Calculated properties

When the (110) surface of Co2PtCu2 (Immm) (4.2 Å film) is calculated with optPBE-vdW, the electron work function is 5.22 eV.
When the (11-20) surface of BaHfAs2 (P63/mmc) (4.0 Å film) is calculated with DFT-HSE06, the VBM depth below vacuum is 4.25 eV.
When the point defect K_Sr (8-fold site) in O5 Si1 Sr3 (I4/mcm) (site fraction 1/12) is calculated with DFT-r2SCAN, the substitutional energy is 4.23 eV.
When a neutral Cu interstitial in NbMo3SSe7 (P3m1) (36-atom cell, from the pure elements) is calculated with rVV10, the defect formation enthalpy ΔH_f is 0.54 eV.
We ran r2SCAN+SOC on the neutral point defect V_Ga in Ga1 La3 O1 (P4/mmm) (25-atom supercell, referenced to the pure elements) (remark: doubtful: it includes the strain energy of another functional's geometry) and found that its defect formation enthalpy ΔH_f is 1.19 eV.
We ran r2SCAN+D3(BJ) on the (100) surface of Zr3TiMo2N6 (C2/m) (15.5 Å film) and found that its surface energy γ is 2.44 J/m².
We ran DFT-PBEsol on Al3GaO4 (C2) and found that its bulk modulus is 100 GPa.
When a slab cut parallel to the (001) plane of Cu4 La3 Pt2 (approximately 8 Å in thickness, {10-11}-oriented in the parent hexagonal frame, silver in place of the outermost copper) is calculated with MVS, the N(E) within ~0.2 eV of E_F is 0.572 states/eV per atom.
We ran vdW-DF2 on the point defect Si_In in C2 In1 Sn1 Y4 (P-6m2) (site fraction 1/4) and found that its N(E) within ~0.4 eV of E_F is 0.469 states/eV per atom.
When the (110) surface of Y5Ru4Ni (P4/mmm) (7.1 Å film) is calculated with DFT-r2SCAN, the electron work function is 3.79 eV.
We ran MS1 on the Cu1 S2 Y1(11-20) surface (P3m1) (film thickness 5.8 Å) and found that its electron affinity is 2.96 eV.
When La2AsBr2 (P-3m1) is calculated with optB88-vdW, the N(E) within ~0.4 eV of E_F is 0.363 states/eV per atom.
When the neutral point defect Ge_i in C4 Ge3 Si1 (P-6m2) (calculated in a cell of 32 atoms) is calculated with r2SCAN+D3(BJ), the net spin magnetic moment per cell is 1.938 Bohr magnetons and the maximum atom-resolved spin moment is 0.106 Bohr magnetons.
When a slab cut parallel to the (0001) plane of Rh2 Sc3 (thickness ≈ 11 Å, Lu substituted for the outermost Sc) is calculated with PBEsol+DMFT, the calculated band gap is 0.00 eV.
We ran DFT-HSE06 on the Bi1 Ti2(100) surface (I4/mmm) (film thickness 10.2 Å) and found that its calculated band gap is 0.00 eV.
We ran DFT-HSE06 on the point defect Se_Al in Rh2O3(II)-type Al2O3 (site fraction 1/16) and found that its calculated largest E_g near the Fermi energy is 2.166 eV, its calculated electronic gap between occupied and empty levels is 2.166 eV, its net spin magnetic moment per cell is 1 Bohr magnetons and its maximum atom-resolved spin moment is 0.316 Bohr magnetons. When undoped Al2O3 (phase not stated) is measured, the band gap is 9.0 eV (bulk).